{"compound": "diamond cubic Si", "space_group": "Fd-3m, No. 227", "system": "boron–tellurium defect pair (B_Si–Te_Si), q = +1, C3v", "method": "RPBE at r2SCAN's lattice", "⟨d(B–Si)⟩ (defect B, 3 neighbors, 64-site cell, 1 k-point) [angstrom]": 2.081}